Computed values

We ran G₀W₀@r2SCAN on γ-dicalcium silicate [Pnma, No. 62] and found that its calculated fundamental band gap from G₀W₀ is 7.28 eV.